Computed values

HfS₃SeSn in Imm2 / PET-OMAD-S (machine-learned potential) / average volume per atom: 23.5 Å3/atom
Ca-Ag-Ga-Sn compound Ca₂AgGa₆Sn in C222 / SOGGA11 / D(E) averaged from about 0.4 eV below to about 0.4 eV above EF: 0.232 states/eV per atom